First-principles data

At the optPBE-vdW level, CdFrI2Cl (space group P4/mmm, No. 123) (remark: doubtful: the cell and its end members may not have kept one structure) shows an energy relative to the composition-weighted average of FrCdCl3 and FrCdI3 in their Pm-3m forms of 21.65 meV/atom.